Computed values

Pca2₁ ZrO₂ with 6.25% Y on cation sites, compensated by vacancies on 1.56% of O sites, (001) film, -3% biaxial strain, Zr₃₀Y₂O₆₃ SQS cell, homogeneous polarization switching via the tetragonal phase
functional: HSE06 on r2SCAN+rVV10 geometries
remark: not checked against measurements
ΔEsw (switching barrier): 31.6 meV per formula unit

TiCl₄ adsorbed on Ru(0001) precovered with 1 ML H in fcc hollows, adsorbed as the whole molecule, 0.99 per square nanometre
functional: r2SCAN+rVV10
adsorbate charge state from Bader charge analysis (net charge, electron gain negative): -0.04 e
adsorbate-induced work-function shift, Δφ: 0.01 eV